DFT results

Q: What does r2SCAN+D3(BJ) give for iodine on the selenium site (site 2 of 4) in ordered In0.625Ga0.375Te0.5Se0.5 (space group #156) (1 in 12)?
A: The ΔE_sub is 0.85 eV.

Task: estimate the DFT (r2SCAN) result for fluorine on the oxygen site (next to 1 Bi) in lanthanum bismuth oxide (La6BiO12) (space group #148) (1 in 24).
Answer: ΔE_sub -3.48 eV

Q: What does MACE-MPA-0 (machine-learned potential) give for zinc on the gallium site (site 2 of 3) in gallium aluminum antimonide (Ga6AlSb7) (space group #44) (1 in 12)?
A: The ΔE_sub is 0.21 eV.

Task: estimate the r2SCAN+rVV10 result for iron on the vanadium site in A15 V3Co (1 in 24).
Answer: ΔE_sub 0.91 eV

Task: estimate the MACE-MPA-0+D3(BJ) (machine-learned potential) result for tin on the antimony site in lanthanum gold antimonide (LaAuSb) (space group #194) (1 in 12).
Answer: ΔE_sub 0.24 eV

Task: estimate the r2SCAN+D3(BJ)-ATM result for selenium on the germanium site in α-PbO2-type GeO2 (1 in 8).
Answer: ΔE_sub 5.26 eV

Q: What does DFT (r2SCAN) give for Sr substituting for Cs in Cs2KNiF6 (space group Fm-3m) (1 in 8)?
A: The ΔE_sub is -5.92 eV.

Q: What does r2SCAN-L give for nitrogen on the phosphorus site (site 1 of 2) in As3 In6 P2 Sb1 (space group #156) (1 in 6) (remark: doubtful: it includes the strain energy of another functional's geometry)?
A: The ΔE_sub is 1.52 eV.

Task: estimate the DFT-PBEsol result for strontium on the lanthanum site in La-Zn-Ga-Sn compound La2Zn4Ga3Sn (space group #21) (1 in 6).
Answer: ΔE_sub 0.71 eV

Q: What does MACE-MPA-0 (machine-learned potential) give for Cd substituting for In in LaZnIn (space group P63mc) (1 in 8)?
A: The ΔE_sub is 0.48 eV.

Task: estimate the r2SCAN+rVV10 result for antimony on the gallium site in MAX-phase Ti2GaC (1 in 8).
Answer: ΔE_sub -0.45 eV

Task: estimate the hybrid DFT (HSE06) result for phosphorus on the antimony site in ordered AlAs0.2Sb0.8 (space group #82) (1 in 16).
Answer: ΔE_sub -0.58 eV

Q: What does DFT-PBEsol give for Cl substituting for F (site 4 of 5) in NaZr2VF11 (space group C2/m) (1 in 22)?
A: The ΔE_sub is 2.60 eV.

Q: What does SevenNet-0 (machine-learned potential) give for hafnium on the scandium site in Mg-Sc-Rh compound Mg3Sc3Rh2 (space group #189) (1 in 9)?
A: The ΔE_sub is 0.31 eV.

Task: estimate the MACE-MPA-0 (machine-learned potential) result for beryllium on the palladium site in pyrite-type PdN2 (space group #205) (1 in 8).
Answer: ΔE_sub -0.43 eV

Task: estimate the DFT-PBEsol result for Cl substituting for F in BaRhF6 (space group R-3m) (1 in 18).
Answer: ΔE_sub 1.90 eV

Task: estimate the optB88-vdW result for Bi substituting for Y in M-YTaO4 (space group C2/c) (1 in 8) (remark: doubtful: it includes the strain energy of another functional's geometry).
Answer: ΔE_sub 6.80 eV

Task: estimate the DFT (r2SCAN) result for sulfur on the oxygen site in pinchite (Hg5O4Cl2) (1 in 16).
Answer: ΔE_sub 0.42 eV

Q: What does DFT-PBEsol give for iridium on the ruthenium site (site 2 of 3) in calcium ruthenium oxide (Ca2Ru3O8) (space group #1) (1 in 6) (remark: doubtful)?
A: The ΔE_sub is 0.78 eV.

Q: What does SevenNet-l3i5 (machine-learned potential) give for boron on the nitrogen site in lanthanum zinc nitride (La3ZnN) (space group #167) (1 in 6)?
A: The ΔE_sub is 3.55 eV.

Task: estimate the hybrid DFT (HSE06) result for zinc on the gold site (next to 6 Bi and 2 Cu) in Au-Cu-Sn-Bi compound Au2Cu4Sn3Bi3 (space group #156) (1 in 6) (remark: doubtful: it includes the strain energy of another functional's geometry).
Answer: ΔE_sub 0.24 eV

Q: What does SevenNet-l3i5 (machine-learned potential) give for iron on the iridium site (4-fold site) in magnesium iridium aluminum boride (Mg2Ir5AlB2) (space group #127) (1 in 20)?
A: The ΔE_sub is 0.48 eV.

Q: What does DFT-PBEsol give for Al substituting for Nb in LiNbO2 (space group P63/mmc) (1 in 8)?
A: The ΔE_sub is 2.20 eV.

Q: What does DFT (r2SCAN) give for nitrogen on the oxygen site (5-fold site) in O6 Sr2 Te1 Zn1 (space group #12) (1 in 24)?
A: The ΔE_sub is 5.09 eV.

Q: What does MACE-MPA-0 (machine-learned potential) give for Hf substituting for Mo in Nb2MoCu (space group P4/mmm) (1 in 8)?
A: The ΔE_sub is 0.41 eV.

Q: What does rev-vdW-DF2 give for cadmium on the titanium site in L12 TiPt3 (1 in 8) (remark: doubtful: it includes the strain energy of another functional's geometry)?
A: The ΔE_sub is 1.83 eV.

Task: estimate the DFT-PBEsol result for selenium on the oxygen site (site 1 of 2) in niobium oxide (Nb4O5) (space group #137) (1 in 20).
Answer: ΔE_sub 5.53 eV

Q: What does DFT-PBEsol give for nickel on the iridium site (4-fold site) in Ba-Ir-Sn compound BaIr2Sn2 (space group #67) (1 in 12)?
A: The ΔE_sub is 0.20 eV.

Task: estimate the MACE-MPA-0 (machine-learned potential) result for mercury on the indium site in Sr-Sc-Pt-In compound SrScPt2In (space group #119) (1 in 5).
Answer: ΔE_sub 0.48 eV

Task: estimate the hybrid DFT (HSE06) result for tantalum on the zirconium site (14-fold site) in zirconium iron antimonide (Zr6FeSb2) (space group #157) (1 in 18).
Answer: ΔE_sub 0.29 eV

Q: What does DFT (r2SCAN) give for boron on the carbon site (site 4 of 4) in hafnium tantalum carbide (Hf5Ta2C7) (space group #12) (1 in 21)?
A: The ΔE_sub is 1.22 eV.

Task: estimate the WC result for Cu substituting for Pd in Pd3In (space group Pm-3m) (1 in 24) (remark: doubtful: it includes the strain energy of another functional's geometry).
Answer: ΔE_sub 0.14 eV